Computed values

Compound; System; Functional; Remark; Adsorption energy (negative if bound) [eV]
COS on Ru(0001) bearing a (2×2) quarter layer of O at hcp sites; coverage 0.99 per nm², intact; r2SCAN+rVV10; "not checked against measurements; partly dissociated, with a bond stretched by over 18%; at best metastable, as a reacted form is lower in r2SCAN+rVV10"; -1.88